Calculated properties

We ran HSE06 on r2SCAN+rVV10 geometries on a substrate-free HfO2 film 3 cation layers thick, cut parallel to the (-111) plane of the monoclinic P21/c crystal (with 4 H2O taken up on each face per 44 Å² cell) (remark: not checked against measurements; some molecules are loosely bound and turn easily; sensitive to the arrangement of H) and found that its abs(E_vac(top face) − E_vac(bottom face)) is 0.00 eV.

We ran LDA on r2SCAN+rVV10 geometries on a nonpolar o-phase (Pbcn) Hf0.5Zr0.5O2 (011) film with 8 layers of metal ions and vacuum on both sides (indexed on a 4.9 × 5.7 × 5.2 Å cell, Hf and Zr in alternate planes, with 3 H2O taken up on each face per 38 Å² cell) (remark: not checked against measurements; sensitive to the arrangement of H) and found that its abs(E_vac(top face) − E_vac(bottom face)) is 0.22 eV.

When a T-phase (P42/nmc) ZrO2 (110) film with 6 layers of metal ions and vacuum on both sides (indexed on a 3.6 × 3.6 × 5.2 Å cell, with 1 × (3 O replaced by 2 N) on each face per 26 Å² cell) is calculated with LDA on r2SCAN+rVV10 geometries (remark: not checked against measurements; it may have no barrier to the lower form; only metastable), the abs(E_vac(top face) − E_vac(bottom face)) is 0.01 eV.